Calculated properties

Within r2SCAN+SOC, C4 Si1 Ta2 Zr4 in C2/m (at 4 GPa) is found to have a DOS near E$_F$ (about ±0.4 eV) of 0.312 states/eV per atom.
Ba1 Co1 Fe1 P2 in F222 was studied in r2SCAN+rVV10, where its DOS near E$_F$ (about ±0.4 eV) equals 0.482 states/eV per atom.
Fe3 O8 Sb1 Zn2 in R$\bar{3}$m was studied in DFT (r2SCAN), where its DOS near E$_F$ (about ±0.4 eV) equals 0.268 states/eV per atom, its degree of spin polarisation around E$_F$ equals -98.82 %, its G$_{VRH}$ equals 55.21 GPa, its polycrystalline Young's modulus (Hill) equals 149.1 GPa, its stiffness matrix element C11 equals 230.2 GPa and its stiffness matrix element C12 equals 141.9 GPa.
La2CoO4 in Cmce (no spin) was studied in TM, where its DOS near E$_F$ (about ±0.4 eV) equals 0.335 states/eV per atom.
Within r2SCAN+rVV10, Nb2 Pt1 S10 Sn2 in P$\bar{3}$m1 (at 2 GPa) is found to have a DOS near E$_F$ (about ±0.4 eV) of 0.251 states/eV per atom.
Within LDA+SOC, Re1 Se4 W1 in P$\bar{3}$m1 (at 6 GPa) is found to have a DOS near E$_F$ (about ±0.4 eV) of 0.465 states/eV per atom.
Within mBEEF, ScZr5Co6 in Immm (spins ferromagnetic) is found to have a DOS near E$_F$ (about ±0.4 eV) of 0.491 states/eV per atom, a degree of spin polarisation around E$_F$ of 44.91 % and a largest single-site spin moment (m$_{max}$) of 1.389 Bohr magnetons.
Within DFT (PBEsol), Cr1 Ni9 Sc2 in P4/mmm (+0.5% uniaxial strain along [001]) is found to have a DOS near E$_F$ (about ±0.4 eV) of 0.859 states/eV per atom, a degree of spin polarisation around E$_F$ of 30.15 %, a largest single-site spin moment (m$_{max}$) of 1.158 Bohr magnetons, a total energy per atom referenced to zero strain of 0.117 meV/atom and a uniaxial stress (+ tensile, − compressive) of 0.852 GPa.
Ta4ReTe10 in Cm (-2% biaxial strain in the (001) plane) was studied in optPBE-vdW, where its DOS near E$_F$ (about ±0.4 eV) equals 0.528 states/eV per atom.
C6 Si3 Ti2 V1 in P3m1 (at 8 GPa) was studied in rSCAN, where its DOS near E$_F$ (about ±0.4 eV) equals 0.270 states/eV per atom.
Within vdW-DF-C09, Ag2 Ba1 Cu1 F8 in I$\bar{4}$ (at 10 GPa) (remark: doubtful: the run may have ended in a false, metastable or unconverged electronic or spin state) is found to have a DOS near E$_F$ (about ±0.4 eV) of 0.367 states/eV per atom and a largest single-site spin moment (m$_{max}$) of 0.000 Bohr magnetons.
Within DFT (PBEsol), Ge3 Sc4 Si1 in P$\bar{1}$ (P-1 order with 50% unlike pairs) is found to have a DOS near E$_F$ (about ±0.4 eV) of 0.515 states/eV per atom and a ΔE vs. Cm order of -0.445 meV/atom.
Within r2SCAN+rVV10, Cr3 Cu2 S8 V1 in R$\bar{3}$m is found to have a DOS near E$_F$ (about ±0.4 eV) of 0.430 states/eV per atom, a degree of spin polarisation around E$_F$ of 73.58 % and a largest single-site spin moment (m$_{max}$) of 2.818 Bohr magnetons.
Au1 C4 Nb8 Sn3 in Imm2 (at 6 GPa) was studied in SG4, where its DOS near E$_F$ (about ±0.4 eV) equals 0.494 states/eV per atom.
Np1 Si3 in P4/mmm (+2.4% biaxial strain in the (001) plane, other dimensions held) was studied in PBEsol+D3(BJ), where its DOS near E$_F$ (about ±0.4 eV) equals 1.120 states/eV per atom, its largest single-site spin moment (m$_{max}$) equals 2.210 Bohr magnetons, its total energy per atom referenced to zero strain equals 17.57 meV/atom and its half-trace of the in-plane stress tensor (compression negative) equals 7.173 GPa.
Within rev-vdW-DF2+SOC, Hf3VSe8 in R-3m (remark: doubtful) is found to have a DOS near E$_F$ (about ±0.4 eV) of 0.378 states/eV per atom and a largest single-site spin moment (m$_{max}$) of 1.251 Bohr magnetons.
Al1 Mn1 Nb1 in P6$_3$/mmc (spins ferromagnetic) was studied in MS0, where its DOS near E$_F$ (about ±0.4 eV) equals 0.566 states/eV per atom, its degree of spin polarisation around E$_F$ equals -3.27 % and its largest single-site spin moment (m$_{max}$) equals 3.130 Bohr magnetons.
Ge3 Zr5 in P6$_3$/mcm (+2% biaxial strain in the (0001) plane) was studied in SCAN, where its DOS near E$_F$ (about ±0.4 eV) equals 0.494 states/eV per atom.
Within DFT (PBEsol), Hf1 O8 Ta2 V1 in C222 (at 6 GPa) is found to have a DOS near E$_F$ (about ±0.4 eV) of 0.339 states/eV per atom, a degree of spin polarisation around E$_F$ of 80.64 % and a largest single-site spin moment (m$_{max}$) of 2.110 Bohr magnetons.
Within optB88-vdW, Ti6PdSn in P3 is found to have a DOS near E$_F$ (about ±0.4 eV) of 1.202 states/eV per atom.
Al1 C2 Cr2 Ti1 in P6$_3$/mmc (+3.38% shear strain between [11-20] and [0001]) was studied in hybrid DFT (HSE06), where its DOS near E$_F$ (about ±0.4 eV) equals 0.259 states/eV per atom, its degree of spin polarisation around E$_F$ equals 17.74 % and its largest single-site spin moment (m$_{max}$) equals 2.130 Bohr magnetons.
Within MVS, Cu5 O8 in F$\bar{4}$3m (remark: doubtful) is found to have a DOS near E$_F$ (about ±0.4 eV) of 0.510 states/eV per atom, a degree of spin polarisation around E$_F$ of 80.39 % and a largest single-site spin moment (m$_{max}$) of 0.705 Bohr magnetons.
Within DFT (PBEsol), Bi1 Ge2 Pd8 in C2/m is found to have a DOS near E$_F$ (about ±0.4 eV) of 0.421 states/eV per atom.
Within revTPSS, In2 S2 Sc1 Si1 in C2/c (at 1 GPa) is found to have a DOS near E$_F$ (about ±0.4 eV) of 0.267 states/eV per atom.
Bi2 Mn3 O2 Sr2 in I4/mmm (spins alternating (100) planes) was studied in DFT (PBEsol), where its DOS near E$_F$ (about ±0.4 eV) equals 0.442 states/eV per atom, its largest single-site spin moment (m$_{max}$) equals 3.951 Bohr magnetons and its energy referenced to the solution from a ferromagnetic initial guess equals -182.9 meV per Mn atom.
Within OFR2, S7 Ta1 Te1 W3 in P3m1 is found to have a DOS near E$_F$ (about ±0.4 eV) of 0.211 states/eV per atom.
Within hybrid DFT (HSE06), Nb2 Re1 S8 W1 in Pmm2 is found to have a DOS near E$_F$ (about ±0.4 eV) of 0.346 states/eV per atom.
Within hybrid DFT (HSE06), Ni2Pd2Au3In2 in P1 (Cm order) is found to have a DOS near E$_F$ (about ±0.4 eV) of 0.333 states/eV per atom.
Within vdW-DF-cx, Ag1 Mg1 Te4 Zn2 in Ama2 is found to have a DOS near E$_F$ (about ±0.4 eV) of 0.402 states/eV per atom.
Co5 Ga6 Os1 in Immm was studied in DFT (PBEsol), where its DOS near E$_F$ (about ±0.4 eV) equals 0.487 states/eV per atom.
Within HSE12s, In5 Zn1 in Pmma (on the lattice of Mg5Zn) is found to have a DOS near E$_F$ (about ±0.4 eV) of 0.412 states/eV per atom.
C4 Mo1 Si2 Ta1 in P3m1 was studied in MS-PBEl, where its DOS near E$_F$ (about ±0.4 eV) equals 0.392 states/eV per atom.